Computed values

* Ta2Mo2CN (P-3m1): WC theoretical band gap 0.00 eV
* LiSb3O4Br2 (Amm2): SevenNet-l3i5+D3(BJ) (machine-learned potential) volume 17.2 Å³ per atom
* Zr2Fe (I4/mcm): MACE-MPA-0 (machine-learned potential) highest zone-centre vibration of the computed cell 233.9 cm⁻¹
* tetragonal NiCoGa2 (P4/mmm, no. 123): OFR2 (remark: doubtful: it includes the strain energy of another functional's geometry) formation energy -0.32 eV per atom
* MoSi2-type Au2Al: MACE-MPA-0 (machine-learned potential) volume 16.9 Å³ per atom
* tetragonal ZrZnSn2 (P4/mmm, no. 123), at a pressure of 1.5 GPa: DFT (r2SCAN) (remark: without LO-TO splitting) highest zone-center phonon frequency 188 cm⁻¹
* tetragonal Mo3Ru2Cu (P4/mmm, no. 123): TPSS (remark: doubtful: it includes the strain energy of another functional's geometry) formation energy 0.15 eV per atom
* trigonal MgCdZnO3 (P3m1, no. 156), at a pressure of 10 GPa: PBEsol0 theoretical smallest direct gap 2.678 eV